Calculated properties

[r²SCAN] Sc4Al3Ga [Cm]: mean distance from Ga to its 9 nearest neighbours = 2.868 Å, mean distance from Al to its 9 nearest neighbours = 2.881 Å